Relaxed structures from a DFT study of Ge on In's site at the P core of the 90° Shockley partial in InP (F-43m)

They can include metastable forms and reference structures, such as a clean host or a free molecule. Learned potentials proposed many of the starting structures, and made any amorphous part.

The defect in the dipole's cell (GeIn287P288, charge +1, net moment 2 μB), relaxed in r2SCAN:
576
Lattice="20.4103 -20.5032 0.021 22.9027 20.5032 -0.0398 0 0 16.707" pbc="T T T"
P 21.234 -17.528 0.025
In 23.621 -16.661 0.02
P 16.28 -14.107 0.03
P 23.514 -14.107 0.011
In 18.695 -13.25 0.023
P 11.424 -10.713 0.038
P 18.672 -10.687 0.014
In 13.841 -9.825 0.016
In 21.084 -9.829 0.007
P 21.129 -7.269 0.002
In 30.673 -6.463 0.001
In 8.952 -6.409 0.024
In 16.329 -6.41 0.003
P 37.642 -3.863 0.025
P 8.861 -3.844 0.023
In 3.963 -2.998 0.015
In 18.921 -2.99 -0.005
P 3.572 -0.449 0.047
P 19.318 -0.449 -0.005
P 39.677 -0.443 0.015
In 1.12 0.421 0.018
In 8.181 0.434 0.049
In 37.232 0.352 -0.011
P 36.882 2.92 0.012
P 15.01 3.108 -0.012
In 39.285 3.832 0.004
In 17.389 3.916 -0.009
P 31.889 6.334 0.034
P 24.595 6.415 -0.017
P 17.442 6.455 -0.004
In 34.326 7.193 0.026
In 19.835 7.3 -0.016
In 27.02 7.25 -0.01
P 19.837 9.849 -0.008
P 27.051 9.814 -0.009
In 15.046 10.651 0.016
In 22.234 10.704 -0.014
In 29.473 10.657 0.008
P 29.44 13.225 -0.01
P 22.177 13.262 -0.011
In 17.366 14.093 -0.002
In 24.583 14.1 -0.016
P 24.456 16.659 -0.024
In 19.604 17.513 -0.005
In 31.885 3.751 0.091
P 14.997 13.192 0.061
In 33.087 -3.119 0.191
In 14.552 0.601 0.199
P 33.726 -0.688 0.668
In 12.049 0.633 1.434
P 35.689 -0.449 1.885
In 12.669 -6.321 2.045
P 12.745 -3.728 1.951
P 29.97 -0.509 1.984
P 22.926 -0.429 2.045
In 25.379 0.439 1.971
P 25.704 2.986 2.046
P 11.441 3.064 2.01
In 6.759 3.899 2.039
In 13.804 3.974 2.042
In 9.068 7.302 2.033
P 17.636 -17.519 2.118
In 20.037 -16.659 2.116
P 19.916 -14.104 2.106
P 27.094 -14.064 2.076
In 15.024 -13.305 2.125
In 22.315 -13.245 2.098
P 15.035 -10.715 2.108
P 22.282 -10.69 2.092
P 29.451 -10.669 2.072
In 31.863 -9.882 2.077
In 10.219 -9.802 2.122
In 17.457 -9.842 2.105
In 24.679 -9.825 2.087
P 31.844 -7.353 2.072
P 17.511 -7.27 2.104
P 24.708 -7.273 2.081
P 10.234 -7.208 2.108
In 19.937 -6.413 2.093
In 27.107 -6.425 2.073
P 27.198 -3.872 2.059
P 5.221 -3.838 2.113
P 20.088 -3.85 2.093
In 7.643 -2.969 2.143
In 22.515 -2.971 2.07
In 29.595 -3.048 2.061
In 15.275 -2.948 2.066
In 36.437 -2.918 2.088
P 15.85 -0.447 2.143
In 4.77 0.43 2.129
In 18.24 0.431 2.116
In 40.835 0.43 2.117
P 4.407 2.973 2.086
P 18.497 2.984 2.081
In 35.591 3.597 2.146
In 28.168 3.805 2.05
In 20.896 3.861 2.074
P 35.523 6.233 2.104
P 20.998 6.417 2.075
P 28.243 6.376 2.07
P 13.85 6.498 2.077
In 30.682 7.21 2.125
In 16.257 7.29 2.085
In 23.403 7.28 2.073
P 16.248 9.83 2.1
P 23.432 9.839 2.075
P 30.706 9.797 2.096
In 18.636 10.694 2.08
In 25.845 10.686 2.077
P 18.579 13.244 2.075
P 25.808 13.249 2.074
In 20.964 14.112 2.08
In 28.224 14.099 2.08
P 20.83 16.667 2.078
In 23.22 17.512 2.064
P 22.86 20.06 2.069
In 34.222 -6.498 2.19
P 7.234 -0.416 2.232
P 33.045 2.839 2.221
P 34.144 -3.972 2.322
In 32.319 0.366 2.508
P 12.183 -0.407 3.854
Ge 37.26 0.338 3.917
In 28.807 0.422 4.03
P 30.634 -4.065 4.131
P 37.696 -3.832 4.126
In 26.078 -2.988 4.148
In 11.604 -2.915 4.1
P 26.417 -0.441 4.122
P 14.911 2.985 4.12
In 24.502 3.853 4.138
In 10.311 3.977 4.103
P 10.271 6.504 4.121
P 21.243 -17.521 4.204
In 23.63 -16.654 4.194
P 16.28 -14.147 4.204
P 23.514 -14.104 4.187
In 18.691 -13.268 4.194
In 25.901 -13.242 4.176
P 11.424 -10.711 4.202
P 18.674 -10.703 4.187
P 25.858 -10.696 4.173
In 28.251 -9.858 4.163
In 13.833 -9.794 4.182
In 21.084 -9.839 4.181
P 21.131 -7.279 4.176
P 28.246 -7.323 4.161
P 13.859 -7.202 4.161
In 30.66 -6.582 4.163
In 16.309 -6.382 4.188
In 23.536 -6.407 4.168
In 9.025 -6.293 4.198
P 23.671 -3.851 4.16
P 16.424 -3.813 4.194
P 9.054 -3.678 4.198
In 3.941 -3.01 4.193
In 18.893 -2.973 4.176
P 3.566 -0.461 4.179
P 19.334 -0.437 4.231
P 39.678 -0.372 4.243
In 1.153 0.432 4.174
In 14.641 0.425 4.201
In 21.771 0.439 4.162
P 36.915 2.788 4.219
P 29.356 2.938 4.165
P 22.078 2.988 4.154
P 7.925 3.124 4.155
In 17.314 3.844 4.159
In 39.296 3.783 4.175
P 31.885 6.321 4.232
P 17.406 6.4 4.171
P 24.611 6.416 4.153
In 34.32 7.197 4.167
In 12.67 7.319 4.164
In 19.803 7.266 4.162
In 27.035 7.267 4.153
P 19.823 9.822 4.163
P 27.076 9.838 4.16
P 12.651 9.85 4.163
In 15.059 10.654 4.193
In 22.221 10.685 4.163
In 29.5 10.703 4.174
P 15.031 13.19 4.231
P 22.172 13.241 4.161
P 29.503 13.289 4.162
In 17.389 14.117 4.153
In 24.574 14.087 4.161
P 24.443 16.643 4.154
In 19.644 17.585 4.163
In 8.273 0.617 4.329
In 31.868 3.733 4.299
In 32.929 -3.116 4.407
P 32.273 -0.627 5.032
In 10.967 0.63 5.804
P 30.206 -0.629 5.907
P 36.29 -0.395 6.014
P 27.195 -3.887 6.242
In 29.595 -3.116 6.206
In 22.516 -2.977 6.249
In 36.544 -2.966 6.209
In 25.325 0.461 6.231
P 18.476 2.979 6.248
P 25.681 3.002 6.239
P 11.435 3.088 6.196
In 20.887 3.849 6.238
In 28.128 3.849 6.222
In 13.853 3.888 6.231
P 13.841 6.434 6.237
P 20.995 6.409 6.247
In 9.075 7.307 6.22
In 23.403 7.27 6.24
P 23.43 9.83 6.248
In 18.634 10.685 6.246
In 25.844 10.674 6.249
P 18.584 13.237 6.234
P 25.803 13.237 6.247
In 20.972 14.106 6.248
In 28.218 14.084 6.246
P 20.845 16.661 6.238
In 23.237 17.513 6.249
P 17.646 -17.511 6.316
In 20.046 -16.649 6.298
P 19.919 -14.096 6.287
P 27.099 -14.058 6.274
In 15.079 -13.24 6.282
In 22.32 -13.242 6.278
P 15.054 -10.668 6.268
P 22.283 -10.687 6.272
P 29.461 -10.658 6.252
In 10.219 -9.803 6.286
In 17.478 -9.825 6.272
In 24.68 -9.824 6.26
In 31.867 -9.844 6.274
P 17.525 -7.263 6.263
P 24.709 -7.272 6.258
P 31.862 -7.308 6.274
P 10.231 -7.209 6.285
In 34.254 -6.474 6.333
In 19.948 -6.409 6.263
In 27.111 -6.438 6.252
In 12.666 -6.326 6.268
P 5.212 -3.857 6.272
P 20.092 -3.852 6.255
P 12.733 -3.729 6.267
In 7.63 -2.981 6.267
In 15.241 -2.924 6.3
P 7.073 -0.458 6.306
P 22.914 -0.436 6.256
In 4.671 0.438 6.273
In 18.091 0.437 6.298
In 40.956 0.451 6.265
P 4.405 2.987 6.263
In 35.685 3.813 6.273
In 6.766 3.904 6.274
P 28.23 6.408 6.251
P 35.571 6.379 6.26
In 30.669 7.239 6.293
In 16.24 7.272 6.26
P 16.244 9.817 6.278
P 30.701 9.817 6.268
P 22.962 20.068 6.257
P 34.223 -3.928 6.416
P 15.613 -0.378 6.405
P 33.248 2.933 6.394
In 33.937 0.458 6.674
P 10.539 -0.476 8.071
In 29.119 0.434 8.137
P 26.622 -0.429 8.233
In 37.409 0.417 8.16
P 25.883 -10.652 8.349
In 28.283 -9.805 8.339
P 28.308 -7.255 8.34
P 13.888 -7.238 8.338
In 23.544 -6.397 8.346
P 30.797 -3.857 8.325
P 37.692 -3.89 8.311
P 16.47 -3.846 8.347
P 23.687 -3.836 8.337
In 11.281 -2.957 8.271
In 18.917 -2.988 8.348
In 26.095 -2.956 8.319
P 19.313 -0.447 8.347
P 39.793 -0.446 8.34
In 21.729 0.446 8.324
P 7.947 2.994 8.336
P 22.057 2.993 8.334
P 29.395 2.973 8.283
P 15.01 3.108 8.34
In 10.291 3.945 8.299
In 17.388 3.916 8.343
In 24.481 3.865 8.325
P 24.593 6.42 8.337
P 10.262 6.475 8.303
P 17.443 6.455 8.346
In 34.316 7.222 8.349
In 12.669 7.28 8.322
In 19.835 7.303 8.336
In 27.018 7.256 8.343
P 12.656 9.813 8.325
P 27.05 9.819 8.345
P 19.836 9.853 8.339
In 22.237 10.7 8.338
P 29.439 13.228 8.344
P 22.183 13.256 8.339
In 17.394 14.066 8.324
In 24.59 14.096 8.34
P 24.469 16.653 8.337
In 19.649 17.501 8.336
P 21.252 -17.521 8.387
In 23.637 -16.651 8.378
P 16.29 -14.088 8.383
P 23.527 -14.096 8.365
In 18.707 -13.238 8.376
In 25.905 -13.198 8.353
P 11.421 -10.692 8.381
P 18.678 -10.677 8.367
In 13.842 -9.816 8.362
In 21.09 -9.822 8.36
P 21.135 -7.262 8.356
In 8.952 -6.407 8.376
In 16.329 -6.406 8.355
In 30.711 -6.419 8.352
P 8.86 -3.842 8.377
In 3.975 -3.001 8.374
P 3.624 -0.448 8.414
In 1.192 0.433 8.401
In 8.18 0.436 8.406
P 36.905 2.942 8.366
In 31.886 3.758 8.428
In 39.316 3.857 8.358
P 31.888 6.341 8.379
In 15.049 10.658 8.365
In 29.472 10.66 8.358
P 15.01 13.202 8.408
In 33.205 -3.065 8.576
In 14.552 0.6 8.553
P 33.972 -0.596 9.152
In 12.051 0.632 9.789
P 36.019 -0.611 10.071
P 12.745 -3.726 10.305
P 30.026 -0.499 10.3
In 25.371 0.446 10.32
P 27.096 -14.061 10.431
P 22.289 -10.684 10.444
P 29.453 -10.666 10.425
In 31.865 -9.884 10.428
In 24.686 -9.818 10.438
P 31.848 -7.353 10.423
P 24.719 -7.265 10.431
In 19.939 -6.408 10.444
In 27.118 -6.416 10.421
In 12.67 -6.319 10.398
P 27.221 -3.86 10.403
P 20.086 -3.845 10.445
In 36.521 -3.121 10.428
In 22.513 -2.967 10.419
In 29.622 -3.04 10.403
In 15.275 -2.947 10.42
P 22.922 -0.425 10.397
P 4.412 2.974 10.447
P 18.497 2.986 10.434
P 25.702 2.992 10.398
P 11.441 3.063 10.363
In 35.556 3.704 10.442
In 28.165 3.814 10.401
In 6.762 3.902 10.396
In 20.895 3.865 10.429
In 13.805 3.972 10.395
P 35.513 6.304 10.433
P 20.996 6.423 10.429
P 28.242 6.383 10.422
P 13.85 6.496 10.428
In 9.07 7.304 10.387
In 16.258 7.287 10.434
In 23.403 7.282 10.429
P 16.249 9.826 10.447
P 23.43 9.841 10.432
P 30.706 9.803 10.447
In 18.638 10.69 10.432
In 25.845 10.685 10.435
P 18.58 13.241 10.429
P 25.808 13.248 10.435
In 20.971 14.094 10.432
In 28.225 14.097 10.438
P 20.842 16.648 10.43
In 23.23 17.508 10.422
P 22.885 20.06 10.423
P 17.646 -17.507 10.478
In 20.05 -16.649 10.473
P 19.922 -14.096 10.461
In 15.032 -13.276 10.469
In 22.323 -13.238 10.451
P 15.037 -10.693 10.458
In 10.218 -9.797 10.474
In 17.462 -9.831 10.456
P 17.513 -7.262 10.456
P 10.234 -7.204 10.462
In 34.229 -6.522 10.544
P 5.224 -3.84 10.476
In 7.646 -2.971 10.502
P 15.852 -0.447 10.497
In 4.785 0.432 10.507
In 18.241 0.433 10.471
In 40.876 0.447 10.451
In 30.68 7.218 10.472
P 7.245 -0.417 10.595
P 33.038 2.876 10.572
P 34.17 -3.988 10.703
In 32.347 0.4 10.89
P 12.19 -0.408 12.208
In 28.819 0.419 12.348
In 37.092 0.416 12.381
P 23.51 -14.106 12.541
In 18.697 -13.254 12.547
In 25.898 -13.244 12.53
P 18.676 -10.692 12.539
P 25.854 -10.699 12.526
In 28.247 -9.863 12.516
In 13.833 -9.788 12.539
In 21.088 -9.835 12.533
P 21.133 -7.275 12.527
P 28.241 -7.328 12.512
P 13.86 -7.197 12.515
In 30.656 -6.596 12.517
In 16.31 -6.379 12.543
In 23.538 -6.405 12.517
P 30.631 -4.079 12.475
P 37.688 -3.882 12.547
P 16.425 -3.811 12.549
P 23.671 -3.849 12.505
In 18.894 -2.971 12.53
In 26.077 -2.986 12.486
In 11.606 -2.915 12.455
P 3.549 -0.462 12.543
P 26.426 -0.44 12.457
P 39.582 -0.435 12.46
In 21.772 0.441 12.517
P 29.352 2.938 12.511
P 14.913 2.985 12.473
P 22.079 2.991 12.508
P 36.857 2.963 12.517
P 7.925 3.12 12.512
In 17.315 3.845 12.513
In 39.294 3.83 12.513
In 24.503 3.855 12.493
In 10.311 3.971 12.457
P 17.405 6.401 12.524
P 24.612 6.418 12.508
P 10.268 6.498 12.474
In 34.313 7.211 12.529
In 12.668 7.309 12.516
In 19.802 7.27 12.518
In 27.037 7.265 12.511
P 12.646 9.839 12.515
P 19.818 9.827 12.523
P 27.077 9.836 12.517
In 15.056 10.629 12.544
In 22.219 10.684 12.521
In 29.502 10.701 12.53
P 22.166 13.241 12.524
P 29.505 13.287 12.519
In 17.389 14.069 12.528
In 24.57 14.087 12.52
P 24.437 16.644 12.519
In 19.63 17.527 12.507
P 21.241 -17.524 12.563
In 23.629 -16.655 12.551
P 16.28 -14.111 12.552
P 11.423 -10.701 12.557
In 9.028 -6.296 12.556
P 9.057 -3.68 12.557
In 3.937 -3.011 12.553
P 19.335 -0.435 12.585
In 1.13 0.427 12.551
In 14.646 0.425 12.556
P 31.879 6.338 12.584
P 15.026 13.161 12.585
In 8.278 0.615 12.692
In 31.852 3.757 12.656
In 32.922 -3.136 12.78
P 32.228 -0.648 13.348
P 30.171 -0.65 14.24
In 10.968 0.628 14.156
In 29.564 -3.14 14.543
P 36.115 -0.479 14.529
P 17.606 -17.521 14.649
In 20.019 -16.668 14.646
P 19.903 -14.111 14.639
P 27.091 -14.066 14.628
In 22.306 -13.254 14.631
In 15.071 -13.241 14.644
P 15.051 -10.669 14.624
P 22.274 -10.697 14.625
P 29.448 -10.674 14.606
In 31.854 -9.87 14.628
In 17.476 -9.826 14.627
In 24.67 -9.834 14.613
P 17.525 -7.264 14.617
P 24.696 -7.282 14.609
P 31.836 -7.34 14.63
P 10.234 -7.215 14.643
In 27.097 -6.451 14.603
In 19.948 -6.41 14.615
In 12.668 -6.328 14.626
P 5.21 -3.859 14.629
P 20.094 -3.852 14.607
P 27.167 -3.9 14.585
P 12.736 -3.731 14.622
In 7.628 -2.982 14.622
In 22.519 -2.979 14.599
In 36.481 -3.02 14.624
P 22.923 -0.438 14.605
In 4.661 0.432 14.633
In 40.775 0.425 14.589
In 25.337 0.456 14.577
P 4.402 2.981 14.618
P 18.477 2.98 14.603
P 25.683 2.998 14.592
P 11.437 3.085 14.55
In 20.889 3.849 14.592
In 28.132 3.839 14.579
In 6.761 3.898 14.629
In 13.854 3.886 14.585
P 13.839 6.431 14.591
P 20.995 6.409 14.601
P 28.234 6.401 14.607
P 35.56 6.381 14.62
In 9.068 7.293 14.573
In 16.239 7.267 14.616
In 23.403 7.269 14.596
P 16.24 9.811 14.636
P 23.43 9.83 14.606
P 30.703 9.816 14.626
In 18.629 10.683 14.613
In 25.844 10.673 14.604
P 18.572 13.235 14.623
P 25.802 13.236 14.603
In 20.959 14.106 14.609
In 28.217 14.082 14.601
P 20.818 16.663 14.607
In 23.208 17.519 14.603
P 22.831 20.069 14.586
In 10.223 -9.811 14.651
In 34.23 -6.529 14.685
In 15.243 -2.925 14.656
P 7.064 -0.46 14.662
In 18.094 0.438 14.653
P 33.21 2.931 14.741
In 35.638 3.816 14.652
In 30.671 7.238 14.657
P 34.173 -4 14.778
P 15.617 -0.378 14.761
In 33.763 0.432 15.065
P 10.54 -0.477 16.423
In 29.121 0.418 16.501
In 11.281 -2.959 16.624
P 26.621 -0.438 16.584
P 29.396 2.96 16.641
In 25.893 -13.212 16.707
P 25.865 -10.668 16.703
In 28.265 -9.829 16.693
P 28.274 -7.285 16.694
P 13.888 -7.245 16.694
In 23.538 -6.403 16.7
P 30.703 -3.917 16.675
P 16.473 -3.849 16.702
P 23.681 -3.842 16.69
In 26.09 -2.964 16.674
In 21.737 0.441 16.676
P 7.948 2.992 16.688
P 22.06 2.989 16.687
In 10.291 3.942 16.652
In 24.485 3.859 16.679
P 10.26 6.472 16.656
In 12.667 7.276 16.677
P 12.652 9.808 16.681
